First-principles data

We ran rev-vdW-DF2 on cyclo-C(CH2)CHCHCHCH adsorbed on Ir(211) and found that its d(C_ads–Ir_surf), shortest is 2.12 angstrom and its longest carbon-carbon bond length in the adsorbate is 1.48 angstrom.